Calculated properties

Crystal	Case	Method	Remark	Result
bare Ir(111)	ordered monolayer of the alcohol C4H10O (R-OH → RO* + ½ H2, R = butyl), 3.93 molecules per nm², 1 per cell	r2SCAN+rVV10 on rev-vdW-DF2 geometries	not checked against measurements; a thicker slab probably binds a little more strongly	grafting energy per molecule from the vapour onto the ungrafted surface (favourable when negative) -0.37 eV
adsorbate-free MgO(100)	ordered monolayer of the amine C4H11N (R-NH2 → RNH2*, R = butyl), 3.79 molecules per nm², 1 per cell	r2SCAN+rVV10 on rev-vdW-DF2 geometries	not checked against measurements	grafting energy per molecule from the vapour onto the ungrafted surface (favourable when negative) -0.93 eV
bare rutile TiO2(110)	ordered monolayer of the alcohol C10H5F17O (R-OH → RO* + H*, R = 1H,1H,2H,2H-perfluorodecyl, H* on a surface anion), 3.49 molecules per nm², 2 per cell	rev-vdW-DF2	not checked against measurements; sensitive to the slab's thickness; protons moved, so the layer isn't quite the equation's product	grafting energy per molecule from the vapour onto the ungrafted surface (favourable when negative) -1.85 eV; area-normalised energy of reaction between the uncoated substrate and the vapour (negative when exothermic) -6.5 eV/nm²
uncoated beta-Ga2O3(010)	ordered monolayer of the phosphonic acid C8H19O3P (R-PO(OH)2 → RPO3H* + H*, R = octyl, H* on a surface anion), 4.37 molecules per nm², 3 per cell	r2SCAN+rVV10 on rev-vdW-DF2 geometries	not checked against measurements; the uncoated surface has a lower, rebuilt form; protons moved, so the layer isn't quite the equation's product	grafting energy per molecule from the vapour onto the ungrafted surface (favourable when negative) -4.16 eV
clean copper (100) surface	ordered monolayer of the alcohol C12H26O (R-OH → RO* + ½ H2, R = dodecyl), 4.51 molecules per nm², 2 per cell	optB88-vdW on rev-vdW-DF2 geometries	not checked against measurements	grafting energy per molecule from the vapour onto the ungrafted surface (favourable when negative) -1.83 eV
clean tantalum (110) surface	ordered monolayer of the carboxylic acid C7H6O2 (R-COOH → RCOO* + ½ H2, R = phenyl), 4.35 molecules per nm², 2 per cell	optB88-vdW on rev-vdW-DF2 geometries	not checked against measurements; a carboxylate has bent over, and binds through its carbon too	grafting energy per molecule from the vapour onto the ungrafted surface (favourable when negative) -3.75 eV
bare Pt(111)	ordered monolayer of the alkyne C12H5F17 (R-C≡CH → RCC* + ½ H2, R = 1H,1H,2H,2H-perfluorodecyl), 2.5 molecules per nm², 1 per cell	rev-vdW-DF2	not checked against measurements	grafting energy per molecule from the vapour onto the ungrafted surface (favourable when negative) -2.11 eV; area-normalised energy of reaction between the uncoated substrate and the vapour (negative when exothermic) -5.3 eV/nm²; WF of the uncoated surface 5.99 eV
uncoated rutile-phase SnO2(110)	ordered monolayer of the phosphonic acid C2H7O3P (R-PO(OH)2 → RPO3H* + H*, R = ethyl, H* on a surface anion), 4.66 molecules per nm², 2 per cell	rev-vdW-DF2	not checked against measurements; sensitive to the slab's thickness; not every molecule is bonded to the surface	grafting energy per molecule from the vapour onto the ungrafted surface (favourable when negative) -2.66 eV; area-normalised energy of reaction between the uncoated substrate and the vapour (negative when exothermic) -12.4 eV/nm²
α-Al2O3 (surface orientation (1-102), no adsorbates)	ordered monolayer of the alcohol C12H26O (R-OH → RO* + H*, R = dodecyl, H* on a surface anion), 4.11 molecules per nm², 1 per cell	rev-vdW-DF2	not checked against measurements	grafting energy per molecule from the vapour onto the ungrafted surface (favourable when negative) -2.78 eV; area-normalised energy of reaction between the uncoated substrate and the vapour (negative when exothermic) -11.4 eV/nm²
adsorbate-free AlN(10-10)	ordered monolayer of the amine C8H19N (R-NH2 → RNH2*, R = octyl), 4.32 molecules per nm², 2 per cell	rev-vdW-DF2	not checked against measurements; protons moved, so the layer isn't quite the equation's product	grafting energy per molecule from the vapour onto the ungrafted surface (favourable when negative) -3.01 eV; area-normalised energy of reaction between the uncoated substrate and the vapour (negative when exothermic) -13.0 eV/nm²
clean rhodium (111) surface	ordered monolayer of the alkyne C8H6 (R-C≡CH → RCC* + ½ H2, R = phenyl), 4.6 molecules per nm², 2 per cell	rev-vdW-DF2	not checked against measurements	grafting energy per molecule from the vapour onto the ungrafted surface (favourable when negative) -2.24 eV; area-normalised energy of reaction between the uncoated substrate and the vapour (negative when exothermic) -10.3 eV/nm²; WF of the uncoated surface 5.46 eV
uncoated beta-Mo2N(001)	ordered monolayer of the phosphonic acid C4H11O3P (R-PO(OH)2 → RPO3H* + ½ H2, R = butyl), 3.69 molecules per nm², 2 per cell	optB88-vdW on rev-vdW-DF2 geometries	not checked against measurements; r2SCAN+rVV10's magnetism here may be an artefact; the uncoated surface has a lower, rebuilt form; protons moved, so the layer isn't quite the equation's product	grafting energy per molecule from the vapour onto the ungrafted surface (favourable when negative) -3.77 eV